Task: estimate the PBEsol ΔSCF on r2SCAN+rVV10 geometries result for a surface Zr atom (bonded to 6 O, and to O of the adsorbate; 1.3 Å below the adsorbate-free surface's top heavy atom) beside the adsorbed product of the step O-Zr(C5H5)(NMe2)2* + H2O → O-Zr(C5H5)(NMe2)(OH)* + HNMe2 (earlier: ZrCp(NMe2)3 binds at O-H and loses NMe2 as HNMe2) on OH-terminated m-ZrO2(-111) (4.5 bridging OH nm⁻²) (adsorbed at an areal density of 0.75/nm²) (remark: its lab check passed, but had no case like this; its calibration, in a metal, may not carry over; the product may have lower forms; less sure for a transition metal in a compound).
Answer: Zr 3d5/2 core ionization energy (relative to the vacuum level of the surface with no adsorbate, calibrated using one experimental peak) 186.05 eV

Q: What does HSE06 ΔSCF on r2SCAN+rVV10 geometries give for a Zr atom (in C6H20HfN3O3Zr; bonded to 3 O, and to 2 O of the surface) of the adsorbed product of the step Zr-O-H* + Hf(NMe2)4 → Zr-O-Hf(NMe2)3* + HNMe2 (earlier: ZrCl4 binds at O-H and loses Cl as HCl, then H2O replaces the grafted group's Cl with OH, releasing HCl (three times)) on α-cristobalite SiO2(101) with 4.9 Q³ silanols/nm² (adsorbed at an areal density of 0.61/nm²) (remark: its lab check passed, but had no case like this; its calibration, in a metal, may not carry over; the product may have lower forms; less sure, as electrons probably drifted into a level that the hole pulls down; less sure for a transition metal in a compound)?
A: The Zr 3d5/2 core ionization energy (relative to the vacuum level of the surface with no adsorbate, calibrated using one experimental peak) is 187.86 eV.